1. zinc-blende ZnSe (space group F-43m), S on Se's site, in the growth that favours it most, with chemical potentials relative to the elements of -0.26 eV for S and 0 eV for Se: r2SCAN with HSE06 band edges (remark: not checked against measurements) formation energy in the 0 charge state with the Fermi level at the valence band maximum 0.07 eV, formation energy with the Fermi level at midgap 0.07 eV
2. glassy HfO<sub>2</sub>, reaction Hf-O + NH3 → Hf-NH2 + H-O of one molecule with one Hf-O bond, averaged over 3 representative bonds: rev-vdW-DF2 on r2SCAN+rVV10 geometries (remark: barely checked against measurements; a learned potential made the glass; probably about 0.2 eV too low, to judge by coupled cluster on molecules; the search is unsure in glasses with a metal; at some sites the attacked bond doesn't fully break) energy of the activated complex relative to the free gas and the bare glass 2.62 eV